Calculated properties

| crystal | space group | case | experiment | method | remark | net spin moment [μB per atom] |
|---|---|---|---|---|---|---|
| ordered MnCo<sub>2</sub>Si<sub>0.5</sub>Ge<sub>0.5</sub> | P4/mmm | (001)-plane biaxial strain: +2% | - | DFT-PBEsol | - | 1.25 |
| PdCrS<sub>4</sub> | P2/m | - | - | HLE17 | - | 0.40 |
| Mn3FeAl4 | P4/mmm | -4.5% uniaxial strain along [001] | - | MGGAC | - | 1.40 |
| NiGa2S4 | C2/m | -4.5% biaxial strain in the (001) plane | - | GAM | - | 0.00 |
| Al<sub>4</sub>Co<sub>5</sub> | I4/mmm | at the lattice parameters of Fe<sub>4</sub>Co<sub>5</sub> | - | optB88-vdW | - | 0.44 |
| RuCo<sub>6</sub>Ag<sub>3</sub> | P3m1 | +3.6% axial strain in the [1-100] direction | - | DFT-r2SCAN | - | 1.09 |
| V6AlSn | Pm-3 | - | - | LDA (VWN) | - | 0.00 |
| Sc<sub>3</sub>CoZn<sub>2</sub> | P4/mmm | - | - | AM05+SOC | - | 0.00 |
| Rh3Ni3Cu | Cm | - | - | DFT-PBEsol | - | 0.40 |
| Fe<sub>2</sub>Pd<sub>2</sub>Ni<sub>5</sub> | C2/m | - | - | DFT-HSE06 | - | 1.26 |
| NaSr<sub>2</sub>Fe<sub>2</sub>N<sub>3</sub> | C2/c | - | - | DFT-r2SCAN | - | 0.00 |
| Cr<sub>3</sub>Rh<sub>7</sub> | C2/m | at the lattice parameters of Cr<sub>3</sub>Pt<sub>7</sub> | - | DFT-r2SCAN | doubtful | 0.61 |
| Ti2ZrMoS8 | P2/m | -1.5% uniaxial strain along [100] | - | HSE12 | - | 0.17 |
| Pd3Mn7 | C2/m | on the lattice of Pd3Ni7 | - | DFT-r2SCAN | - | 2.63 |
| L12 Ni<sub>3</sub>Al | - | +0.8% axial strain in the [111] direction | unstrained Ni3Al (L12, Pm-3m): saturation moment per atom 0.0575 μB | DFT-PBEsol | - | 0.17 |
| Cu<sub>2</sub>Cr<sub>3</sub>TaS<sub>8</sub> | R-3m | 120-degree spin ordering | - | HISS | - | 0.00 |